First-principles data

monoclinic Ga₂O₃, In on the Ga site next to S on the O site, charge +1, spin 1/2, on the O site with 3 Ga at a mean 1.91 Å and the Ga site with 6 O at a mean 2.00 Å, about C1 symmetry, nucleus: Ga with 6 O at 1.92 to 2.06 Å, 3.17 Å from the atom with the most spin by PBEsol on HSE06 geometries (remark: this charge is never the stable one) -> quadrupole coupling eQVzz/h of ⁶⁹Ga 9.40 MHz, net spin on the atom (in its Voronoi cell) -0.003 electrons
alpha-GaN, Mn on the Ga site next to the N self-interstitial, charge 0, spin 5/2, about C1 symmetry, nucleus: Ga with 4 N at 1.93 to 1.96 Å, 3.1 Å from the atom with the most spin by PBEsol on HSE06 geometries (remark: a state with opposed spins is lower; not HSE06's ground state) -> quadrupole coupling eQVzz/h of ⁶⁹Ga 6.23 MHz, net spin on the atom (in its Voronoi cell) 0.009 electrons